With transition-state theory on rev-vdW-DF2//r2SCAN+rVV10, we obtain for the etch step (*CH2)SiF(CH3)2 + HF(g) → *CH3 + SiF2(CH3)2(g) (HF breaking the last Si-C back bond) on α-cristobalite SiO2(101) with 4.9 single silanols per nm² (1.63 nm² cell) (remark: r2SCAN+rVV10 missed its lab check on barriers) a log10(r/s⁻¹) for barrier crossing per vacant site from the gas at 1 Torr and 25 °C of -15.7, a log10(r/s⁻¹) for barrier crossing per vacant site from the gas at 1 Torr and 250 °C of -7.7, a log10(r/s⁻¹) for barrier crossing per vacant site from the gas at 1 Torr and 600 °C of -3.4, a log10 of the forward rate constant (s⁻¹) at 25 °C, starting from the adsorbed reactant of -10.8, a log10 of the forward rate constant (s⁻¹) at 250 °C, starting from the adsorbed reactant of -0.8 and a log10 of the forward rate constant (s⁻¹) at 600 °C, starting from the adsorbed reactant of 4.5. With transition-state theory on RPBE//r2SCAN+rVV10, we obtain for the etch step (*Ge)SiF3 + HCl(g) → *GeH + SiClF3(g) (HCl breaking the last Si-Ge back bond) on H/Ge(111) at a coverage of one H on every top-layer Ge atom (1.25 nm² cell) (remark: r2SCAN+rVV10 missed its lab check on barriers) a log10(r/s⁻¹) for barrier crossing per vacant site from the gas at 1 Torr and 25 °C of -27.2, a log10(r/s⁻¹) for barrier crossing per vacant site from the gas at 1 Torr and 250 °C of -14.4 and a log10(r/s⁻¹) for barrier crossing per vacant site from the gas at 1 Torr and 600 °C of -7.4.